Calculated properties

Ir–CH₃C(O)CHC(CH₂)O bond cleavage in Ir(CH₃C(O)CHC(CH₂)O)(acac)2*, giving Ir(acac)2* and CH₃C(O)CHC(CH₂)O*, on iridium(100), acac: acetylacetonate / harmonic transition-state theory on optB88-vdW//rev-vdW-DF2 (remark: the same calculation in rev-vdW-DF2 missed its lab check on barriers; the barrier may be too low, as DFT didn't follow the whole path) / log10 of the forward rate constant in s⁻¹ (200 °C) 7.1 / log10 of the forward rate constant in s⁻¹ (300 °C) 8.5 / log10 of the forward rate constant in s⁻¹ (400 °C) 9.5 / log10 of the backward rate constant in s⁻¹ (300 °C, per site at unit coverages) -1.3
diffusion of the N self-interstitial along the Σ5 (310)[001] symmetric tilt grain boundary in rock-salt TiN / DFT (r2SCAN) (remark: not checked against measurements) / segregation energy from the same defect in bulk TiN (negative if bound) -4.13 eV
CoSi in P2₁3, bromine at an interstitial site, under 1 bar each of HBr and H2, if no compound forms / DFT (r2SCAN) (remark: not checked against measurements; the small cell strains the interstitial, raising its energy) / log10 of the solubility in Br atoms per host atom (100 °C) -163.2 / log10 of the solubility in Br atoms per host atom (400 °C) -92.8 / log10 of the solubility in Br atoms per host atom (800 °C) -60.1
α-Al₂O₃ in R3̄c, zinc substitutional on aluminum neighboring copper at an interstitial site, charge +1, spin 1/2, about C1 symmetry, nucleus: O with 3 Al at 1.84 to 1.96 Å, 1 Cu at 2.09 Å and 1 Zn at 2.11 Å, 2.09 Å from the atom with the most spin / PBEsol on HSE06 geometries / isotropic ¹⁷O hyperfine coupling a 3.00 MHz / axial ¹⁷O hyperfine coupling b (A∥ = a + 2b) -0.56 MHz / quadrupole coupling eQVzz/h of ¹⁷O 1.48 MHz / net spin on the atom (in its Voronoi cell) -0.004 electrons
gaseous Ti(OMe)4(OH2), name: aquatetramethoxotitanium / G0W0@ωB97X-D3(BJ)//ωB97X-D3(BJ) (remark: not checked against measurements) / binding energy of occupied level 1 (counted from the highest, with levels of like energy grouped) 9.8 eV / binding energy of occupied level 2 (counted from the highest, with levels of like energy grouped) 10.2 eV / binding energy of occupied level 3 (counted from the highest, with levels of like energy grouped) 10.4 eV / binding energy of occupied level 4 (counted from the highest, with levels of like energy grouped) 10.8 eV / binding energy of occupied level 5 (counted from the highest, with levels of like energy grouped) 11.1 eV / binding energy of occupied level 6 (counted from the highest, with levels of like energy grouped) 12.9 eV
the reaction CH3C(CH)CH3* → CH3C(C)CH3* + H* on Si-terminated Mo5Si3(110) / optB88-vdW//rev-vdW-DF2 (remark: the same calculation in rev-vdW-DF2 missed its lab check) / activation barrier from the adsorbed reactant 0.80 eV
Hf_Mo near the amorphous HfO₂/MoS₂ monolayer heterointerface, 3.0 Å into the monolayer MoS2 from interface 2, at a site bonded to 6 S / HSE06+D3(BJ) (remark: one site in one model; a broken-symmetry spin state) / transition level above valence band of amorphous HfO2 (0/-1) 1.59 eV / transition level below conduction band of amorphous HfO2 (0/-1) 3.96 eV
non-crystalline GeSe, reaction Ge-Se + H2 → Ge-H + H-Se of one molecule with one Ge-Se bond, at one 2.48 Å bond picked for a low transition state, with the attacked Ge bonded to 2 Se and 2 Ge, and the leaving Se to 2 Ge at an angle of 86° to the bond, with the molecule beside it, before it reacts / r2SCAN+rVV10 (remark: a learned potential made the glass) / distance from the attacked Ge to the leaving Se 2.49 Å / distance from the attacked Ge to the molecule's attacking H 3.00 Å / distance from the molecule's attacking H to the transferred H 0.75 Å / distance from the leaving Se to the transferred H 2.82 Å